Calculated properties

We ran LAK on r2SCAN geometries on an In atom (neighbours O at 2.13, 2.15, 2.17, 2.25 and 2.38 Å; H at 1.92 Å; nearest metal Ga at 3.14 Å; 1.92 Å from the defect) at an O vacancy holding two H (charge +2; as one H on metal and a hydroxyl; the missing O was bonded to 3 In and 1 Zn; nearest metals In at 2.1 Å, In at 2.1 Å, In at 2.6 Å, Zn at 2.7 Å and Ga at 3.2 Å) in melt-quenched amorphous InGaZnO4 (quench rate 3 K/ps) (remark: such values missed their lab check, which had only other elements; a learned potential made the glass) and found that its ¹¹⁵In NQCC (C_Q) is 181 MHz and its quadrupolar asymmetry parameter η_Q is 0.70.